Calculated properties

## rhombohedral LaAlO3 (R-3c), N on O's site, net spin 0 μB at charge +3 and 1 μB at charge +2, in a metastable form at charge +2
DD-r2SCAN results
remark: it has rearranged away from the named sites; one charge is never the lowest (negative U); such values missed their lab check
Franck–Condon energy E$_{FC}$ in final charge state +3, from the ground-state geometry of initial charge state +2: 1.42 eV
dimensionless Huang–Rhys coupling constant S for the defect relaxing in charge state +3 from its charge +2 geometry: 41
effective vibrational quantum ħΩ at charge +3 along the generalized coordinate Q between charge states +3 and +2: 30 meV
effective vibrational quantum ħΩ at charge +2 along the generalized coordinate Q between charge states +3 and +2: 30 meV
luminescence band width at 0 K for capture of a hole by the defect with charge +2: 0.56 eV

## anatase TiO2 with 1 Pb for Ti and 2 interstitial H in 16 formula units, lowest arrangement found, stress-free, space group C2, the ideal anatase cell's axes a ≤ b, single domain at 0 K and fixed strain
DFT (LDA) results
remark: the same calculation in r2SCAN+rVV10 missed its lab check
smallest principal component of the static permittivity tensor: 26.5
intermediate principal static relative permittivity: 38.6
max. principal static k-value: 40.9

## reaction 5 MoO2Br2(g) + 18 SiH3N(CH3)2(g) → Mo5Si3(s) + 18 HN(CH3)2(g) + 5 SiBr2(g) + 10 SiO(g) + 18 H2(g)
RPBE//rev-vdW-DF2 results
remark: this method missed its lab check, putting depositions too far uphill
E$_{elec}$(products) − E$_{elec}$(reactants): 15.30 eV
reaction Gibbs energy at 200 °C with all gaseous species at partial pressures of 1 bar: -1.80 eV
reaction Gibbs energy at 300 °C with all gaseous species at partial pressures of 1 bar: -5.34 eV
reaction Gibbs energy at 400 °C with all gaseous species at partial pressures of 1 bar: -8.84 eV

## wurtzite GaN (P63mc), F on N's site next to Mg on Ga's site, charge 0, spin 1/2, about C1 symmetry, nucleus: Ga with 4 N at 1.94 to 1.95 Å, 3.14 Å from the atom with the most spin
r2SCAN on HSE06 geometries results
remark: this charge is never the stable one
⁶⁹Ga nuclear quadrupole coupling eQV_zz/h: 2.44 MHz
∫(ρ↑ − ρ↓) dV over the atom's Voronoi cell: 0.010 electrons

## transition state of the gas-phase protolysis TaH3Cp2 + HI → TaH2Cp2I + H2, singlet path
ωB97X-D3(BJ) results
imaginary frequency magnitude: 482 cm⁻¹
length of the extra tantalum-hydrogen bond connecting the two reaction partners: 2.69 Å
Mayer bond order (MBO) of the additional Ta–H bond linking the reactants: 0.14
Σq_Hirshfeld (atoms of reactant 1): 0.54 e

## AlH$_3$Br on the Al-terminated (110) surface of D0₂₃ ZrAl$_3$
rev-vdW-DF2 results
remark: this method missed its lab check; some starts fell apart, so it may be short-lived
formation energy referenced to solid Al and gas-phase HBr and H$_2$: -2.39 eV

## gaseous Cr(CO)4(NCMe), name: (acetonitrile)tetracarbonylchromium
ωB97M-V//ωB97X-D3(BJ) results
remark: a ground state's spin is unsure
positive-ion energy change on relaxing from the neutral's geometry: -0.56 eV

## (2×2) phase of fcc-site O on Ir(111) at 1/4 ML coverage, Cl atom (bonded to P; one of 3 alike) of intact adsorbed PCl3, coverage 0.98 per nm²
RPBE ΔSCF on r2SCAN+rVV10 geometries results
remark: its lab check passed, but had no case like this; at best metastable, as a reacted form is lower
Cl 2p3/2 binding energy (referenced to the Fermi level, calibrated to one measured line): 199.10 eV

## SiCl$_2$I$_2$ adsorbed on CoSi$_2$(110) exposing both Co and Si atoms
optB88-vdW//rev-vdW-DF2 results
remark: the same calculation in rev-vdW-DF2 missed its lab check on binding energies
G$_{ads}$ (harmonic), 10 Pa, 200 °C: 0.27 eV
G$_{ads}$ (harmonic), 10 Pa, 300 °C: 0.53 eV
G$_{ads}$ (harmonic), 10 Pa, 400 °C: 0.80 eV

## amorphous indium-zinc oxide (1:2 In:Zn), In atom (bonded to 5 O; 2.57 Å from the defect) at interstitial H (charge +1; as a hydroxyl; nearest metals In at 2.5 Å, In at 2.5 Å, In at 2.6 Å, In at 2.7 Å and In at 3.5 Å)
LAK on r2SCAN geometries results
remark: such values missed their lab check, which had only other elements; a learned potential made the glass; includes a lasting rearrangement of the glass; the sign means little, as η is near 1
C_Q (e²qQ/h) of ¹¹⁵In: -196 MHz

## aminated monoclinic HfO2(001), with 3.8 bridging NH2 and 3.8 bridging OH per nm², C atom (in C7H5CoO2; bonded to H, 2 C and Co; one of 5 alike) of reacted CoCp(CO)2 (turned into C7H7CoNO2 (with NH2 from the slab, on Hf)), coverage 0.95 per nm²
r2SCAN ΔSCF on r2SCAN+rVV10 geometries results
remark: not checked against measurements; the surface is metastable, as it has a lower form; other products may be lower
initial-state part of the C 1s shift (relative to C bonded to H, 2 C and Co in gaseous CoCp(CO)2): -0.75 eV

## CHF3 adsorbed on bare AlN(10-10), coverage 1.08 per nm², intact
RPBE-D3//r2SCAN+rVV10 results
remark: not checked against measurements
electronic adsorption energy ΔE$_{ads}$, exothermic negative: -0.49 eV

## β-silicon nitride, complex of a C-on-Si substitution and a C-on-Si substitution, net spin 1 μB at charge -1 and 0 μB at charge -2, in a metastable form at charge -2
DD-r2SCAN results
remark: one charge is never the lowest (negative U); such values missed their lab check
Franck–Condon energy E$_{FC}$ in final charge state -1, from the ground-state geometry of initial charge state -2: 1.20 eV
dimensionless Huang–Rhys coupling constant S for the defect relaxing in charge state -1 from its charge -2 geometry: 19
effective vibrational quantum ħΩ at charge -1 along the generalized coordinate Q between charge states -1 and -2: 56 meV
Franck–Condon energy E$_{FC}$ in final charge state -2, from the ground-state geometry of initial charge state -1: 0.81 eV
dimensionless Huang–Rhys coupling constant S for the defect relaxing in charge state -2 from its charge -1 geometry: 12
effective vibrational quantum ħΩ at charge -2 along the generalized coordinate Q between charge states -1 and -2: 56 meV

## ordered Hf$_{0.5}$Zr$_{0.5}$O$_2$ (Pc, no. 7), O interstitial, net spin 1 μB at charge +1 and 0 μB at charge 0
DFT (r2SCAN) results
remark: one charge is never the lowest (negative U); from an extrapolated curve; such barriers missed their lab check, and real ones can be far lower
electron capture barrier E$_b$ (classical, CCD, initial charge state q = +1): 2.44 eV

## transition state of the gas-phase abstraction Ir(cod)Cp + OH → Ir(cyclo[CH2CH2CHCHCH2CHCHCH])Cp + H2O, doublet path; cod: 1,5-cyclooctadiene
ωB97X-D3(BJ) results
imaginary frequency magnitude: 649 cm⁻¹
Σq_Hirshfeld (atoms of reactant 1): 0.13 e
net spin population on the first reactant fragment: 0.31

## SiO$_2$(101) (α-cristobalite, 4.9 single silanols/nm²), band of the Ta-O stretch of OH bonded to Ta (the lower in wavenumber of 2 such; one mode per cell) at the reacting site before the step Ta-O-H* + HfCl4 → Ta-O-HfCl3* + HCl (earlier: TaCl5 binds at O-H and loses Cl as HCl, then H2O replaces the grafted group's Cl with OH, releasing HCl (four times)), 1.6 nm² cell
DFT (PBEsol) results
remark: not checked against measurements
surface-normal component of the infrared intensity per cell: 10 km/mol